When a single W adatom on the Cu_0.75Zn_0.25 top layer of Cu(111) is calculated with GGA-PBEsol (remark: not checked against measurements; the added element's arrangement is assumed), the ΔE_hop, easy direction is 0.293 eV.

When SiH4* → SiH3* + H* on Ni/Si-terminated NiSi(111) is calculated with RPBE//rev-vdW-DF2 (remark: the saddle is mainly another motion than the bond's breaking), the transition-state level on the energy profile, with the gas-phase reactant as zero is 0.38 eV.

We ran HSE06 ΔSCF on r²SCAN+rVV10 geometries on a surface Hf atom (bonded to 6 O and Cl; 2.9 Å below the surface's top heavy atom; one of 3 alike) of chlorinated monoclinic HfO2(-111), with 2.3 terminal Cl and 6.9 bridging Cl per nm² (remark: its lab check passed, but had no case like this; its calibration, in a metal, may not carry over; less sure for a transition metal in a compound) and found that its Hf 4f7/2 BE (vs. E_vac, one-point calibration to experiment) is 23.35 eV.

When the reaction [C4H9S]* + MoCl5 → Cl* + [C4H9S]MoCl4* at a full inhibitor layer of butanethiol (bound by BuSH → C4H9S* + ½ H2; 5.9 per nm²) on Mo(110) (clean surface) (supercell area 1.54 nm², p_gas = 10 Pa) is calculated with transition-state theory on rev-vdW-DF2//r²SCAN+rVV10 (remark: not checked against measurements; each molecule is taken to wait as the bound ion; from a constrained structure, not a true saddle; the adsorbed precursor is ionized, so this holds only at about one per cell; the rate leaves out the wait in a deeper state, so may be far too fast; the top may be a constrained point on the way into the layer; with estimated vibrations), the log10 of the surface reaction rate constant relative to the adsorbed state, k in s⁻¹, T = 400 °C is -10.5.